First-principles data

## C12H8Cl2N4Pd (P21/c)
r²SCAN+rVV10 shifted to the HSE06 gap results
onset of direct absorption at 10 per μm: 4.39 eV

## Y3ScCu4 (P4/mmm), neutral vacant Sc site (Va_Sc), at the Sc-rich extreme
r2SCAN results
remark: ends as Y on Sc's site beside a vacancy of Y
change of net moment: 0.0 μB

## Ca2SnO2S2 (C2/m), hole-type charge carriers
HSE06+SOC results
Seebeck coefficient at 900 K (doping 1e+18 per cm³): 791 μV/K
Seebeck coefficient at 900 K (doping 1e+19 per cm³): 593 μV/K
Seebeck coefficient at 900 K (doping 1e+20 per cm³): 395 μV/K
Seebeck coefficient at 900 K (doping 1e+21 per cm³): 205 μV/K

## Ti3MnNi2Al3 (P-62m)
r2SCAN results
Curie temperature: 42 K
Curie Weiss temperature: -54 K

## KGaP4O12 (C2/m), at 300 K
r2SCAN results
four phonon percent of heat carrying phonons scattering: 14
tunnelling percent of conductivity: 26

## amorphous TiO2, Ni on Ti's site
HSE06 results
remark: this method missed its lab check; a learned potential made the glass
standard deviation over sites of the vertical level above valence band (charge -1 to -2): 0.36 eV
standard deviation over sites of the vertical level above valence band (charge -2 to -1): 0.19 eV

## cooperite (platinum monosulfide)
r2SCAN results
hole polaron mass: 0.85 m_e

## GeBi2Te4 on ZnPS3
HSE06 with a spin-orbit shift results
computed lower sheet's gap: 3.430 eV
computed upper sheet's gap: 0.532 eV

## Y2CSb (R-3m)
r2SCAN results
daylight through a 10 nm film: 34 %

## amorphous Ta57Bi22Hf21 oxide
r2SCAN results
remark: a learned potential made the glass
static dielectric constant: 24.697

## AuGaTe2 (Pna21), 197Au Mössbauer spectrum
r²SCAN+rVV10 results
quadrupole splitting (Au): -0.80 mm/s
field gradient Vzz (Au): -7.13 ×10²¹ V/m²
field gradient's asymmetry (Au): 0.63

## BaNi2Cu (R3m)
r²SCAN+SOC results
orbital moments (spins along c, Ba): -0.001 μB
orbital moments (spins along a, Ba): -0.003 μB